First-principles data

One HF molecule in glassy SiO₂ of low density (at one cell's bottleneck, in a ring of 9 Si and 9 O atoms, centred 2.56 Å from the nearest atom of the undisturbed glass, closest contact H to O 2.08 Å) was studied in r2SCAN on r2SCAN+rVV10 geometries (remark: not checked against measurements; the glass is a bond-switching model; a lower path may be missing), where its overall permeation barrier along the optimal minimum-energy path (MEP) through the glass, referenced to the isolated gas species equals -0.10 eV and its percolation barrier for diffusion through the glass, measured from the deepest site equals 0.25 eV.